Computed values

According to r2SCAN ΔSCF on r2SCAN+rVV10 geometries, an F atom (in F2Si; bonded to Si; one of 2 alike) of reacted SiF2 (inserted into a surface Si-O bond) on amorphous SiO2 with 4.1 OH groups/nm² (areal coverage of 0.69 per square nanometer) (remark: not checked against measurements; one small patch, and a learned potential made the glass; the surface is metastable, as it has a lower form; other products may be lower) has a F 1s core-level shift (CLS) from the line of F bound to Si in gas-phase SiF2 of -0.88 eV, a F 1s CLS in the initial-state approximation, relative to F bonded to Si in isolated SiF2 molecules of -0.26 eV and a core-hole screening part of the F 1s CLS relative to F bonded to Si in an isolated SiF2 molecule of -0.62 eV.
According to HSE06, an adatom of Na on free-standing monolayer 1T-PtSe2 has a favored charge state with the Fermi energy at the gap centre of 1 e, an upper limit of the stable charge-state range of 1 e and a lower end of the range of stable charges of 0.00 e.
At the transition-state theory on rev-vdW-DF2//r2SCAN+rVV10 level, the etch step (*Si)2SiCl2 → the surface without it + SiCl2(g) (SiCl2 leaving; once the site has reacted with 1 Cl2) on Cl-terminated Si(100)-(2×1), one Cl per dimer atom (in-plane supercell area: 1.18 nm2) (remark: r2SCAN+rVV10 missed its lab check on barriers; includes the strain of a crowded layer; the products lie above the transition state) shows a log10 of the rate constant for crossing the barrier (in s⁻¹) at 25 °C of -3.9, a log10 of the rate constant for crossing the barrier (in s⁻¹) at 250 °C of 3.9 and a log10 of the rate constant for crossing the barrier (in s⁻¹) at 600 °C of 8.1.
According to RPBE//rev-vdW-DF2, CCCC adsorbed on Rh(111) (remark: the same calculation in rev-vdW-DF2 missed its lab check) has a formation energy ΔEf with respect to gaseous CH4 and H2 of 8.18 eV.